Simulation summary

When rhombohedral perovskite LaNiO3 is calculated with r²SCAN+U, the one-dimensional rms displacement of La atoms at 298 K is 0.071 Å, the one-dimensional rms displacement of Ni atoms at 298 K is 0.055 Å and the one-dimensional rms displacement of O atoms at 298 K is 0.090 Å.
We ran DFT-r2SCAN on CaZr2TeO8 (Cmmm) and found that its one-dimensional rms displacement of Ca atoms at 298 K is 0.080 Å, its one-dimensional rms displacement of Zr atoms at 298 K is 0.064 Å, its one-dimensional rms displacement of Te atoms at 298 K is 0.051 Å and its one-dimensional rms displacement of O atoms at 298 K is 0.084 Å.
When orthorhombic ZnGeN2 (Pna2_1) is calculated with DFT-r2SCAN, the one-dimensional rms displacement of Zn atoms at 298 K is 0.069 Å, the one-dimensional rms displacement of Ge atoms at 298 K is 0.054 Å and the one-dimensional rms displacement of N atoms at 298 K is 0.064 Å.
When LiSrAlF6 (LiSAF) is calculated with DFT-r2SCAN, the one-dimensional rms displacement of Li atoms at 298 K is 0.124 Å, the one-dimensional rms displacement of Sr atoms at 298 K is 0.098 Å, the one-dimensional rms displacement of Al atoms at 298 K is 0.091 Å and the one-dimensional rms displacement of F atoms at 298 K is 0.128 Å.
When LiMnAs (P4/nmm) is calculated with DFT-r2SCAN, the one-dimensional rms displacement of Li atoms at 298 K is 0.130 Å, the one-dimensional rms displacement of Mn atoms at 298 K is 0.094 Å and the one-dimensional rms displacement of As atoms at 298 K is 0.089 Å.
We ran r²SCAN+rVV10 on Ba2Ca2SbAsO (I4mm) and found that its one-dimensional rms displacement of Ba atoms at 298 K is 0.104 Å, its one-dimensional rms displacement of Ca atoms at 298 K is 0.095 Å, its one-dimensional rms displacement of Sb atoms at 298 K is 0.090 Å, its one-dimensional rms displacement of As atoms at 298 K is 0.096 Å and its one-dimensional rms displacement of O atoms at 298 K is 0.098 Å.
We ran r²SCAN+U+rVV10 on CsTl2MnCl5 (I4/mcm) and found that its one-dimensional rms displacement of Cs atoms at 298 K is 0.161 Å, its one-dimensional rms displacement of Tl atoms at 298 K is 0.189 Å, its one-dimensional rms displacement of Mn atoms at 298 K is 0.147 Å and its one-dimensional rms displacement of Cl atoms at 298 K is 0.168 Å.
When FeAl (P4/mmm) is calculated with DFT-r2SCAN, the one-dimensional rms displacement of Fe atoms at 298 K is 0.088 Å and the one-dimensional rms displacement of Al atoms at 298 K is 0.087 Å.
We ran r²SCAN+rVV10 on BaGdAgS3 (Cmcm) and found that its one-dimensional rms displacement of Ag atoms at 298 K is 0.111 Å, its one-dimensional rms displacement of Ba atoms at 298 K is 0.110 Å, its one-dimensional rms displacement of Gd atoms at 298 K is 0.086 Å and its one-dimensional rms displacement of S atoms at 298 K is 0.094 Å.
When Cu2PdO4 (P-1) is calculated with DFT-r2SCAN, the one-dimensional rms displacement of Cu atoms at 298 K is 0.074 Å, the one-dimensional rms displacement of Pd atoms at 298 K is 0.057 Å and the one-dimensional rms displacement of O atoms at 298 K is 0.076 Å.
We ran r²SCAN+rVV10 on RbTmS2 (R-3m) and found that its one-dimensional rms displacement of Rb atoms at 298 K is 0.119 Å, its one-dimensional rms displacement of Tm atoms at 298 K is 0.083 Å and its one-dimensional rms displacement of S atoms at 298 K is 0.089 Å.
We ran DFT-r2SCAN on Na5Pr4Ge4O16F (I-4) and found that its one-dimensional rms displacement of Na atoms at 298 K is 0.141 Å, its one-dimensional rms displacement of Pr atoms at 298 K is 0.074 Å, its one-dimensional rms displacement of Ge atoms at 298 K is 0.074 Å, its one-dimensional rms displacement of O atoms at 298 K is 0.102 Å and its one-dimensional rms displacement of F atoms at 298 K is 0.116 Å.